Computed values

Calculations on MnRu$_{4}$Ge$_{3}$ [#139] with PBEsol yield a density of states within about 0.4 eV of the Fermi level of 0.470 states/eV per atom, a shear modulus (Hill average) of 94.89 GPa, a Young's modulus (Hill average) of 251.9 GPa, a largest spin moment on one atom of 3.042 μB, a Poisson's ratio (Hill average) of 0.327 and a longitudinal speed of sound in a polycrystal of 5.909 km/s. Calculations on RuBC [#11] with PBEsol yield a formation energy of 0.32 eV/atom. Calculations on SrCaPt$_{6}$In$_{4}$ [#191] with r2SCAN yield a density of 11.79 g/cm³, a mean distance to the nearest neighbour of 2.815 Å, a lattice constant a of 5.782 Å, a lattice constant c of 8.553 Å and a mean distance from the In site to its 6 nearest neighbours of 2.713 Å. Calculations on HfVO$_{4}$ [#12] (ε$_{biax}$ = +2.4% in the (001) plane, all other strains zero) with r2SCAN yield a net magnetic moment of 0.17 μB/atom. With WC, we obtain for Ca$_{2}$CrO$_{4}$ [#139] a calculated band gap of 0.00 eV. With AM05, we obtain for TiFe2Si [Fm-3m] (on the lattice of TiFe2Ge) a net magnetic moment of 0.00 μB/atom. Calculations on SnCd$_{3}$Se$_{4}$ [#139] with LDA (remark: doubtful: it includes the strain energy of another functional's geometry) yield a formation energy of -0.50 eV/atom. With HSE06+D3(BJ), we obtain for TeSe$_{3}$O$_{8}$ [#6] ([010] axis strained by +2%, remaining dimensions unchanged) a calculated smallest direct gap of 4.844 eV and a median energy of the optical transitions of 8.095 eV. Calculations on Ca$_{2}$GeS$_{4}$ [#11] with r2SCAN yield a volume of 23.0 Å³/atom. With PET-OMat-S (machine-learned potential), we obtain for Sr$_{2}$PtZn [#11] a lowest optical phonon at the zone centre (negative if imaginary) of 40.90 cm⁻¹. Calculations on MnRhIr$_{6}$ [#69] with PBEsol yield a volume of 13.7 Å³/atom. With r2SCAN, we obtain for Y2SiCrO8 [I-4, #82] a formation energy of -3.02 eV/atom.